Crystal & Space group & Case & Method & Result \\
\hline
SrPdPt & Imma & (1,1) superlattice & WC & density of states N(E) averaged over approximately E$_F$ ± 0.4 eV 0.519 states/eV per atom \\
CdHgZnS$_3$ & P3m1 & - & DFT-PBE & ΔH$_f$ -0.53 eV per atom \\
ZrTiCr$_2$N$_4$ & P4/mmm & (1,1) superlattice & DFT-PBE & density of states N(E) averaged over approximately E$_F$ ± 0.4 eV 0.380 states/eV per atom; spin polarization P close to the Fermi level 7.19 %; highest spin moment of any atom 2.580 μB \\
KCuCdS$_2$ & I$\bar{4}$m2 & - & DFT-PBEsol & volume 21.4 Å^3/atom \\